Computed values

crystal, space group, case, method, remark, average electron effective mass [m0]
Cs2Pt3S2Se2, Fmm2, -2% biaxial strain in the (001) plane, DFT-PBEsol, doubtful, 0.95
rhombohedral gallium indium nitride Ga4InN5, R-3m, -, DFT-PBE, -, 0.23